SiH3F adsorbed on Si-terminated IrSi(011) (axes b < a < c)
functional: r²SCAN+rVV10//rev-vdW-DF2
remark: the same calculation in rev-vdW-DF2 missed its lab check on binding energies; some starts fell apart, so it may be short-lived
harmonic free energy of adsorption at 10 Pa and 200 °C: 0.69 eV
harmonic free energy of adsorption at 10 Pa and 300 °C: 0.90 eV
harmonic free energy of adsorption at 10 Pa and 400 °C: 1.10 eV

F adatom on Mo(321)
functional: r²SCAN+rVV10//rev-vdW-DF2
remark: the same calculation in rev-vdW-DF2 missed its lab check on binding energies
harmonic free energy of adsorption at 10 Pa and 200 °C: -4.79 eV
harmonic free energy of adsorption at 10 Pa and 300 °C: -4.58 eV
harmonic free energy of adsorption at 10 Pa and 400 °C: -4.37 eV

adsorbed CH<sub>3</sub>CH<sub>2</sub>CH<sub>2</sub>CH<sub>3</sub> on Ni/Si-terminated NiSi(111)
functional: r²SCAN+rVV10//rev-vdW-DF2
remark: the same calculation in rev-vdW-DF2 missed its lab check on binding energies
harmonic free energy of adsorption at 10 Pa and 200 °C: 0.68 eV
harmonic free energy of adsorption at 10 Pa and 300 °C: 0.90 eV
harmonic free energy of adsorption at 10 Pa and 400 °C: 1.11 eV

SiCl<sub>2</sub>F<sub>2</sub> adsorbate on the silicon-terminated (111) face of TiSi<sub>2</sub> in the C54 structure
functional: optB88-vdW//rev-vdW-DF2
remark: the same calculation in rev-vdW-DF2 missed its lab check on binding energies
harmonic free energy of adsorption at 10 Pa and 200 °C: 0.79 eV
harmonic free energy of adsorption at 10 Pa and 300 °C: 1.03 eV
harmonic free energy of adsorption at 10 Pa and 400 °C: 1.26 eV

MoO<sub>2</sub>I surface species on a Mo<sub>5</sub>Si<sub>3</sub>(110) slab with silicon termination
functional: rev-vdW-DF2
remark: this method missed its lab check on binding energies
harmonic free energy of adsorption at 10 Pa and 200 °C: -3.00 eV
harmonic free energy of adsorption at 10 Pa and 300 °C: -2.69 eV
harmonic free energy of adsorption at 10 Pa and 400 °C: -2.37 eV

Al(C2H5)Cl2 adsorbed on Al-terminated RuAl(100)
functional: RPBE//rev-vdW-DF2
remark: the same calculation in rev-vdW-DF2 missed its lab check on binding energies
harmonic free energy of adsorption at 10 Pa and 200 °C: 0.10 eV
harmonic free energy of adsorption at 10 Pa and 300 °C: 0.38 eV
harmonic free energy of adsorption at 10 Pa and 400 °C: 0.66 eV

adsorbed AlH<sub>3</sub> on Al/Ni-terminated NiAl(110)
functional: optB88-vdW//rev-vdW-DF2
remark: the same calculation in rev-vdW-DF2 missed its lab check on binding energies
harmonic free energy of adsorption at 10 Pa and 200 °C: -0.78 eV
harmonic free energy of adsorption at 10 Pa and 300 °C: -0.53 eV
harmonic free energy of adsorption at 10 Pa and 400 °C: -0.29 eV

CH3NCH2 adsorbed on N-terminated ε-TaN(10-11)
functional: optB88-vdW//rev-vdW-DF2
remark: the same calculation in rev-vdW-DF2 missed its lab check on binding energies
harmonic free energy of adsorption at 10 Pa and 200 °C: -1.90 eV
harmonic free energy of adsorption at 10 Pa and 300 °C: -1.62 eV
harmonic free energy of adsorption at 10 Pa and 400 °C: -1.35 eV

AlCl adsorbed on θ-CuAl<sub>2</sub>(001) with Al termination
functional: rev-vdW-DF2
remark: this method missed its lab check on binding energies
harmonic free energy of adsorption at 10 Pa and 200 °C: -0.50 eV
harmonic free energy of adsorption at 10 Pa and 300 °C: -0.27 eV
harmonic free energy of adsorption at 10 Pa and 400 °C: -0.03 eV

MoO2 adsorbed on Si-terminated hexagonal MoSi2(10-11)
functional: RPBE//rev-vdW-DF2
remark: the same calculation in rev-vdW-DF2 missed its lab check on binding energies
harmonic free energy of adsorption at 10 Pa and 200 °C: -3.05 eV
harmonic free energy of adsorption at 10 Pa and 300 °C: -2.75 eV
harmonic free energy of adsorption at 10 Pa and 400 °C: -2.45 eV

SiF3I adsorbed on Si-terminated NiSi2(111)
functional: r²SCAN+rVV10//rev-vdW-DF2
remark: the same calculation in rev-vdW-DF2 missed its lab check on binding energies
harmonic free energy of adsorption at 10 Pa and 200 °C: 0.86 eV
harmonic free energy of adsorption at 10 Pa and 300 °C: 1.10 eV
harmonic free energy of adsorption at 10 Pa and 400 °C: 1.34 eV

AlClI<sub>2</sub> surface species on an Al<sub>3</sub>Ti(110) slab with aluminum termination
functional: r²SCAN+rVV10//rev-vdW-DF2
remark: the same calculation in rev-vdW-DF2 missed its lab check on binding energies; some starts fell apart, so it may be short-lived
harmonic free energy of adsorption at 10 Pa and 200 °C: -1.02 eV
harmonic free energy of adsorption at 10 Pa and 300 °C: -0.74 eV
harmonic free energy of adsorption at 10 Pa and 400 °C: -0.48 eV

Al(Me-amd)(C<sub>2</sub>H<sub>5</sub>)<sub>2</sub> on CoAl(110), mixed Al/Co termination, Me-amd: N,N'-dimethylacetamidinate
functional: rev-vdW-DF2
remark: this method missed its lab check on binding energies
harmonic free energy of adsorption at 10 Pa and 200 °C: -0.24 eV
harmonic free energy of adsorption at 10 Pa and 300 °C: 0.11 eV
harmonic free energy of adsorption at 10 Pa and 400 °C: 0.46 eV

Ru(chd)(CO)3 adsorbed on Ru(0001), chd: 1,3-cyclohexadiene
functional: optB88-vdW//rev-vdW-DF2
remark: the same calculation in rev-vdW-DF2 missed its lab check on binding energies
harmonic free energy of adsorption at 10 Pa and 200 °C: -1.85 eV
harmonic free energy of adsorption at 10 Pa and 300 °C: -1.51 eV
harmonic free energy of adsorption at 10 Pa and 400 °C: -1.17 eV

SiH<sub>4</sub>* on ScSi(010) (Sc/Si termination, cell with c < a < b)
functional: r²SCAN+rVV10//rev-vdW-DF2
remark: the same calculation in rev-vdW-DF2 missed its lab check on binding energies
harmonic free energy of adsorption at 10 Pa and 200 °C: -0.10 eV
harmonic free energy of adsorption at 10 Pa and 300 °C: 0.13 eV
harmonic free energy of adsorption at 10 Pa and 400 °C: 0.35 eV

C<sub>2</sub>H<sub>2</sub> bound to the Si-terminated (210) face of TiSi (unit cell with b < c < a)
functional: RPBE//rev-vdW-DF2
remark: the same calculation in rev-vdW-DF2 missed its lab check on binding energies
harmonic free energy of adsorption at 10 Pa and 200 °C: -0.51 eV
harmonic free energy of adsorption at 10 Pa and 300 °C: -0.25 eV
harmonic free energy of adsorption at 10 Pa and 400 °C: 0.01 eV